Calculated properties

MoRh2Zn (P4/mmm) by DFT-LDA (remark: doubtful: it includes the strain energy of another functional's geometry) -> formation energy -0.3 eV atom⁻¹
Cd2MgS3 (Cmc21) by PET-OMAD-S+D3(BJ) (machine-learned potential) -> formation energy -0.9 eV atom⁻¹
As2BeSi (Pmn21) by SevenNet-0 (machine-learned potential) -> formation energy -0.2 eV atom⁻¹
Fe2Al3Si (Fd-3m) by MS-B86bl (remark: doubtful: it includes the strain energy of another functional's geometry) -> formation energy -0.3 eV atom⁻¹